Simulation summary

## titanium disilicide (space group Fddd), vacancy-assisted Mg migration, Si-site species + V_Si pair, cell setting a < b < c, chemical-potential range cut off by elemental precipitation or spontaneous vacancies, stability against other compounds not imposed
RPBE on r²SCAN geometries results
remark: the same calculation in r2SCAN missed its lab check; diffusion in real samples may be far faster
Q with thermal equilibrium vacancies (Ti-rich limit): 2.17 eV
Q with thermal equilibrium vacancies (Si-rich limit): 2.94 eV

## ruthenium aluminide (space group Pm-3m), vacancy-assisted Zn migration, substitutional on the Al site, paired with an Al vacancy, chemical potentials limited by the elemental phases or spontaneous vacancy formation, competing compounds neglected
optB86b-vdW on r²SCAN geometries results
remark: the same calculation in r2SCAN missed its lab check; a structure wasn't relaxed in its final electronic state; an upper bound; the vacancy wasn't relaxed in its final electronic state; diffusion in real samples may be far faster
Q with thermal equilibrium vacancies (Ru-rich limit): 5.34 eV
Q with thermal equilibrium vacancies (Al-rich limit): 6.60 eV

## nickel monoaluminide (space group Pm-3m), vacancy-assisted W migration, substitutional on the Ni site, paired with a Ni vacancy, chemical potentials limited by the elemental phases or spontaneous vacancy formation, competing compounds neglected
RPBE on r²SCAN geometries results
remark: the same calculation in r2SCAN missed its lab check; an upper bound; diffusion in real samples may be far faster
Q with thermal equilibrium vacancies (Ni-rich limit): 3.48 eV
Q with thermal equilibrium vacancies (Al-rich limit): 2.43 eV

## titanium nitride (space group Fm-3m), vacancy-assisted Fe migration, substitutional on the Ti site, paired with a Ti vacancy, chemical potentials limited by the elemental phases or spontaneous vacancy formation, competing compounds neglected
RPBE on r²SCAN geometries results
remark: the same calculation in r2SCAN missed its lab check; diffusion in real samples may be far faster
Q with thermal equilibrium vacancies (Ti-rich limit): 4.50 eV
Q with thermal equilibrium vacancies (N-rich limit): 2.74 eV

## copper (space group Fm-3m), vacancy-assisted Na migration, replacing copper, with a copper-site vacancy as its partner
optB86b-vdW on r²SCAN geometries results
remark: the same calculation in r2SCAN missed its lab check on differences between solutes
diffusion activation energy at the equilibrium vacancy concentration: 1.55 eV
diffusion activation energy at constant vacancy concentration: 0.41 eV

## cobalt disilicide (space group Fm-3m), vacancy-assisted Li migration, substitutional on the Si site, paired with a Si vacancy, chemical potentials limited by the elemental phases or spontaneous vacancy formation, competing compounds neglected
RPBE on r²SCAN geometries results
remark: the same calculation in r2SCAN missed its lab check; an upper bound; a lower path may be missing; diffusion in real samples may be far faster
Q with thermal equilibrium vacancies (Co-rich limit): 2.72 eV
Q with thermal equilibrium vacancies (Si-rich limit): 3.34 eV

## scandium trialuminide (space group Pm-3m), vacancy-assisted Ag migration, substitutional on the Al site, paired with an Al vacancy, chemical potentials limited by the elemental phases or spontaneous vacancy formation, competing compounds neglected
PBEsol on r²SCAN geometries results
remark: the same calculation in r2SCAN missed its lab check; diffusion in real samples may be far faster
Q with thermal equilibrium vacancies (Al-rich limit): 2.74 eV
Q with thermal equilibrium vacancies (Sc-rich limit): 2.11 eV